FeNi5 (Cmmm), (010) surface, 5.2 Å film | r2SCAN meta-GGA | work function φ 4.68 eV